DFT results

monoclinic La3Au4Sn2 [C2/m, #12] by PET-OMat-S (machine-learned potential) → incompressibility 72 GPa
trigonal ordered Ta0.375Nb0.625N [P3m1, #156] by PET-OMat-S (machine-learned potential) → incompressibility 327 GPa
CaPt3PdB [P6/mmm] by PET-OMat-S (machine-learned potential) → incompressibility 149 GPa
hexagonal Ba5Ga2Al3Sn [P-6m2, #187] by HSE06 → incompressibility 33 GPa
RbScF2Cl2 [P4/mmm] by r2SCAN → incompressibility 46 GPa
rhombohedral Sc2CF2 [R-3m, #166] by SevenNet-l3i5+D3(BJ) (machine-learned potential) → incompressibility 75 GPa
orthorhombic Zr2RuRh [Amm2, #38] by r2SCAN → incompressibility 178 GPa
rhombohedral InSbSe2 [R-3m, #166] by PET-OMAD-S (machine-learned potential) → incompressibility 48 GPa
tetragonal B5N4P [I-4, #82] by PET-OMAD-S (machine-learned potential) → incompressibility 291 GPa
trigonal Co7Ni2Cu [P3m1, #156] by EAM (force field) → incompressibility 174 GPa
rhombohedral Ti2InS [R3m, #160] by PET-OMAD-S (machine-learned potential) → incompressibility 103 GPa
Sc4Rh2CuZn [R-3m] by PBEsol → incompressibility 120 GPa
Ni2GaS3 [Cc] by PBEsol → incompressibility 105 GPa
orthorhombic Ca3Sn5 [Cmcm, #63] by PBEsol → incompressibility 41 GPa
Li2BaSiSTe2Se [Cm] by PET-OMat-S (machine-learned potential) → incompressibility 27 GPa
cubic Ti5Ni3 [Im-3m, #229] by PBEsol → incompressibility 154 GPa
tetragonal BaCoRhGe2 [I-4m2, #119] by PBEsol → incompressibility 72 GPa
tetragonal Ti5IrGa2 [I4/mmm, #139] by PBEsol → incompressibility 153 GPa
monoclinic Ba2CaMgCd2P2As2 [Cm, #8] by PET-MAD-S 1.6 (machine-learned potential) → incompressibility 48 GPa
hexagonal HfRh3Ge2 [P63/mmc, #194] by PET-MAD-S 1.6 (machine-learned potential) → incompressibility 181 GPa
monoclinic HfZrN [P2/m, #10] by PET-OMAD-S (machine-learned potential) → incompressibility 157 GPa
hexagonal La3Rh2CuIn3 [P-62m, #189] by PBEsol → incompressibility 88 GPa
BaSrPt2Te2 [Imm2] by SOGGA → incompressibility 68 GPa
cubic Mo12CoIr3 [Fm-3, #202] by PET-OMat-S (machine-learned potential) → incompressibility 262 GPa
orthorhombic Ni3Fe3Cu2 [Cmmm, #65] by PBEsol → incompressibility 198 GPa
orthorhombic CrMnFeNi5 [Immm, #71] by PET-OMat-S (machine-learned potential) → incompressibility 178 GPa
monoclinic Cu2AlGaSeTe3 [Cm, #8] by MACE-MPA-0 (machine-learned potential) → incompressibility 47 GPa
trigonal Ni6AuAg3InSn [P3m1, #156] by r2SCAN → incompressibility 122 GPa
orthorhombic Ba2LaAcO4I2 [Amm2, #38] by MACE-MPA-0 (machine-learned potential) → incompressibility 36 GPa
tetragonal Pd7ZnSb2As2 [I4/mmm, #139] by PBEsol → incompressibility 121 GPa
monoclinic Cu4CoSi2S7 [C2, #5] by PBEsol (remark: not the ground state) → incompressibility 95 GPa
chalcopyrite AgTlS2 by PBEsol → incompressibility 58 GPa